At the r2SCAN, from the Fermi surface level, Al3Ge in Pmma shows a direction-averaged plasma frequency of 6.72 eV.
According to r2SCAN, from the Fermi surface, GeSbTe3 in R3m has a direction-averaged plasma frequency of 4.56 eV.
At the r2SCAN+rVV10, from the Fermi surface level, Ag2HgZn2 in I4/mmm shows a direction-averaged plasma frequency of 7.90 eV.
According to r2SCAN, from the Fermi surface, RbHgCdF6 in F-43m has a direction-averaged plasma frequency of 2.70 eV.
At the r2SCAN, from the Fermi surface level, MgTaN2 in P63/mmc shows a direction-averaged plasma frequency of 2.66 eV.
According to r2SCAN, from the Fermi surface, Ge5Se6 in C2/m has a direction-averaged plasma frequency of 2.90 eV.
According to r2SCAN+rVV10, from the Fermi surface, KAu11Ga20 in P4mm has a direction-averaged plasma frequency of 5.20 eV.
At the r2SCAN, from the Fermi surface level, ScZr5Ni3 in Fmmm shows a direction-averaged plasma frequency of 2.27 eV.
At the r2SCAN, from the Fermi surface level, Pr4OsTl in F-43m shows a direction-averaged plasma frequency of 1.72 eV.
At the r2SCAN, from the Fermi surface level, Cu6Zn6Al in Fmm2 shows a direction-averaged plasma frequency of 5.57 eV.
According to r2SCAN+rVV10, from the Fermi surface, TiNiSb in P63mc has a direction-averaged plasma frequency of 1.14 eV.
According to r2SCAN+rVV10, from the Fermi surface, Au2PbP2 in Cmcm has a direction-averaged plasma frequency of 5.19 eV.
According to r2SCAN+rVV10, from the Fermi surface, PbBi3 in P-3m1 has a direction-averaged plasma frequency of 1.99 eV.
According to r2SCAN, from the Fermi surface, NaCaN4 in I41/amd has a direction-averaged plasma frequency of 2.19 eV.
At the r2SCAN, from the Fermi surface level, MoSi in P-6m2 shows a direction-averaged plasma frequency of 3.87 eV.
At the r2SCAN+D4, from the Fermi surface level, Sb2Te in P-3m1 shows a direction-averaged plasma frequency of 8.96 eV.
According to r2SCAN+rVV10, from the Fermi surface, C19H52Br in Pmm2 has a direction-averaged plasma frequency of 1.98 eV.
At the r2SCAN+rVV10, from the Fermi surface level, Nb2O3F3 in P-3m1 shows a direction-averaged plasma frequency of 2.12 eV.
According to r2SCAN+rVV10, from the Fermi surface, Sr2HfTaO6 in P21/c has a direction-averaged plasma frequency of 3.49 eV.
At the r2SCAN, from the Fermi surface level, MgAl3 in Pm-3m shows a direction-averaged plasma frequency of 9.84 eV.
According to r2SCAN, from the Fermi surface, HfWC2 in R-3m has a direction-averaged plasma frequency of 5.23 eV.
According to r2SCAN+rVV10, from the Fermi surface, AuSb2 in Pa-3 has a direction-averaged plasma frequency of 4.96 eV.
According to r2SCAN, from the Fermi surface, TiTaC2 in P42/mmc has a direction-averaged plasma frequency of 5.89 eV.
At the r2SCAN, from the Fermi surface level, η-carbide-type Ti3Cu3O shows a direction-averaged plasma frequency of 2.63 eV.